{"formula": "MoTaS3Te", "sg": "P3m1", "case": "substitutional bromine impurity at the sulfur site (Br_S) (site 3 of 3), on 1 of 12 sublattice sites", "xc": "PBE+D3(BJ)", "D(E) averaged from about 0.4 eV below to about 0.4 eV above E_F [states/eV per atom]": 0.294}
{"formula": "NiCo3Si4", "sg": "R3", "case": "substitutional manganese impurity at the nickel site (Mn_Ni), on 1 of 4 sublattice sites", "xc": "WC", "D(E) averaged from about 0.4 eV below to about 0.4 eV above E_F [states/eV per atom]": 0.360}
{"formula": "Rb2IrF6", "sg": "P-3m1", "xc": "PBE", "remark": "doubtful", "D(E) averaged from about 0.4 eV below to about 0.4 eV above E_F [states/eV per atom]": 0.461, "spin polarization ratio near the Fermi energy [%]": -78.86}
{"formula": "C40 TaSi2", "sg": "P6222", "xc": "WC", "D(E) averaged from about 0.4 eV below to about 0.4 eV above E_F [states/eV per atom]": 0.299}